Computed values

r2SCAN shifted to the HSE06 gap gives rhombohedral SnGa2CaO6 [R-3] a static refractive index n(0) of 1.80, a high-frequency dielectric constant of 3.22, a refractive index at 589 nm of 1.82, a long-wavelength birefringence of 0.063, a birefringence Δn at 589 nm of 0.067 and an Abbe number of 46.
r2SCAN shifted to the HSE06 gap predicts that LiB6C [Amm2] has a static refractive index n(0) of 2.62, a high-frequency dielectric constant of 6.85, a refractive index at 589 nm of 2.73, a long-wavelength birefringence of 0.336, a birefringence Δn at 589 nm of 0.422 and a direct absorption onset at α = 1 μm⁻¹ of 3.09 eV.
r2SCAN shifted to the HSE06 gap with spin–orbit coupling predicts that cubic Bi12GeO20 [I23] has a static refractive index n(0) of 2.37, a high-frequency dielectric constant of 5.63, a refractive index at 589 nm of 2.49, an Abbe number of 15, a direct absorption onset at α = 1 μm⁻¹ of 3.54 eV and a theoretical absorption onset energy minus bandgap of 0.24 eV. In the lab, Bi12GeO20 (I23) shows a refractive index of 2.55.
r2SCAN+rVV10 shifted to the HSE06 gap gives triclinic C19H17NO2 [P-1] a static refractive index n(0) of 1.74, a high-frequency dielectric constant of 3.04, a refractive index at 589 nm of 1.77, a long-wavelength birefringence of 0.090, a birefringence Δn at 589 nm of 0.099 and an Abbe number of 33.